First-principles data

* hexagonal Co4PtGe (P-6m2, hexagonal): DFT (r2SCAN) near-Fermi-level density of states (DOS, window half-width ≈ 0.2 eV) 0.985 states/eV per atom, spin polarisation near the Fermi level -66.43 %, maximum site-projected spin moment 1.990 μB
* hcp cadmium (P63/mmc, hexagonal): DFT (PBEsol) near-Fermi-level density of states (DOS, window half-width ≈ 0.2 eV) 0.209 states/eV per atom